Compound & Space group & Theory & DOS within ~0.4 eV of EF [states/eV per atom] & Spin polarisation near the Fermi level [%] & Highest spin moment of any atom [μ_B] \\
\hline
Co5Fe2 & C2/m & r2SCAN meta-GGA & 0.751 & -65.40 & 2.831 \\